DFT results

Pt-Au-Al compound Pt3AuAl8 [Pm-3m, cubic]
functional: MACE-MPA-0 (machine-learned potential)
formation energy: -0.79 eV per atom

AlLaZnIn2 [I-4m2]
functional: r²SCAN
formation energy: -0.39 eV per atom

TlGaO2Cl2 [C2/c, monoclinic]
functional: LDA
formation energy: -1.37 eV per atom

hafnium antimonide (HfSb2) [I4/mcm, tetragonal]
functional: PBEsol
formation energy: -0.47 eV per atom

rubidium scandium chloride (Rb2ScCl5) [P4/mmm, tetragonal]
functional: WC
formation energy: -2.27 eV per atom

Li2HfBr6 [P-31m]
functional: r2SCAN+rVV10
formation energy: -1.90 eV per atom

lutetium scandium boride (LuSc3B8) [P6/mmm, hexagonal]
functional: r2SCAN+SOC
formation energy: -0.88 eV per atom

tantalum copper selenide (TaCuSe2) [P6_3mc, hexagonal]
functional: PBEsol
formation energy: -0.53 eV per atom

Rh-Ni compound Rh4Ni [I4/m, tetragonal]
functional: LDA
formation energy: 0.03 eV per atom

In3GaPAs3 [R3m, rhombohedral]
functional: PBEsol
formation energy: -0.19 eV per atom

Li2Tl2STeSe2 [P1, triclinic]
functional: MACE-MPA-0+D3(BJ) (machine-learned potential)
formation energy: -0.59 eV per atom

RbZnSbCl6 [P312, trigonal]
functional: r2SCAN+rVV10
formation energy: -1.44 eV per atom

Li3Ag3Sb2O8 [R3, rhombohedral]
functional: WC
remark: doubtful: it includes the strain energy of another functional's geometry
formation energy: -1.09 eV per atom

silver gallium sulfide (AgGaS2) [R-3m, rhombohedral]
functional: RPA@r2SCAN
formation energy: -0.57 eV per atom
measured: AgGaS2 (I-42d): formation enthalpy = -302.8 kJ/mol, or -0.7846 eV/atom (298 K, EMF)

MgHf2C [P63/mmc]
functional: HSE06
remark: doubtful: it includes the strain energy of another functional's geometry
formation energy: -0.55 eV per atom

Sr2Pt2Si5Ge [Amm2, orthorhombic]
functional: r²SCAN
formation energy: -0.69 eV per atom

YAu2Si2 [I4/mmm]
functional: optB88-vdW
remark: doubtful: it includes the strain energy of another functional's geometry
formation energy: -0.51 eV per atom

Ti-W-Pt compound TiW2Pt [Ama2, orthorhombic]
functional: mBEEF
formation energy: -0.34 eV per atom

Cd4Hg2SSe5 [P3m1]
functional: PBEsol
formation energy: -0.45 eV per atom

indium gold antimonide (In4AuSb5) [Imm2, orthorhombic]
functional: optB88-vdW
remark: doubtful: it includes the strain energy of another functional's geometry
formation energy: 0.00 eV per atom

BiSb3S4Te2 [Pm]
functional: rVV10
formation energy: -0.25 eV per atom

LiPS [P2_1/m, monoclinic]
functional: r²SCAN
formation energy: -0.75 eV per atom

lutetium silver oxide (LuAgO) [P4/nmm, tetragonal]
functional: MACE-MPA-0 (machine-learned potential)
formation energy: -2.19 eV per atom

tin hafnium oxide (SnHfO3) [R3m, rhombohedral], initial space group R3c
functional: MACE-MPA-0 (machine-learned potential)
formation energy: -2.70 eV per atom